Simulation summary

Task: estimate the B1WC result for Ba2SrCaP2O in Cmcm (remark: doubtful: it includes the strain energy of another functional's geometry).
Answer: E − E(Immm ordering) -8.544 meV per atom

Q: What does DFT (r2SCAN) give for Pb5SSe2Te2 in R-3m (R-3m-type order, 29% pairs of dissimilar atoms)?
A: The cell volume per atom is 31 Å³ per atom.

Q: What does DFT (LDA) give for Ge7Si in P-4m2 (uniaxial [100] strain of +1%)?
A: The elastic strain energy is 0.899 meV per atom and the uniaxial stress σ (positive in tension) is 1.295 GPa.

Q: What does hybrid DFT (HSE06) give for Sr3Ga3Si2SbO14 in P321?
A: The calculated VBM–CBM gap is 5.5 eV.

Q: What does DFT (r2SCAN) give for Ge6SSe4Te in P3m1?
A: The lattice parameter a is 3.940 Å, the cell parameter along the c axis is 21.35 Å, the calculated density is 5.274 g/cm3 and the average nearest-neighbor distance ⟨dNN⟩ is 2.639 Å.

Task: estimate the DFT (LDA) result for rock-salt MgS in Fm-3m.
Answer: formation energy -1.6 eV atom⁻¹
As measured, it has a formation enthalpy of -346 kJ/mol (298.15 K).

Task: estimate the DFT (r2SCAN) result for Li2CdSiS2Se2 in Cc.
Answer: minimum distance from Li to its nearest neighbors 2.379 Å and maximum distance from Li to its first-shell neighbors 2.554 Å

Q: What does DFT-PBEsol give for LiAuBr2 in R-3m?
A: The cell volume per atom is 25 Å³ per atom.

Task: estimate the SCAN result for Cu4InGaAl2S8 in Amm2.
Answer: calculated minimum direct band gap 1.023 eV

Q: What does rMS-RPBEl give for PbMg2Se2Te in P3m1?
A: The formation energy is -0.8 eV atom⁻¹.

Q: What does mBEEF give for Sc3CoGa in P63/mmc?
A: The DOS within ~0.2 eV of EF is 0.811 states/eV per atom.

Task: estimate the MS-PBEl result for LaAuO3 in Pm-3m.
Answer: formation energy -1.3 eV atom⁻¹